## trigonal SnSi5C2Ge4 [P3m1, trigonal]
BLYP results
N(E) within ~0.4 eV of EF: 0.074 states/eV per atom

## rhombohedral BaTa2As2O11 [R-3m, rhombohedral]
SCAN+rVV10 results
remark: doubtful: it includes the strain energy of another functional's geometry
ΔHf: -2.48 eV per atom

## monoclinic ZrNbSe2Te2 [P2/m, monoclinic], Bi incorporated on the Te sublattice (Bi_Te), 1 in 8
r²SCAN+D3(BJ)+SOC results
remark: doubtful: it includes the strain energy of another functional's geometry
ΔE_sub: 1.31 eV

## PtN2 [Pa-3], Hf substituting for Pt, 1 in 8
WC results
remark: doubtful: it includes the strain energy of another functional's geometry
ΔE_sub: -2.11 eV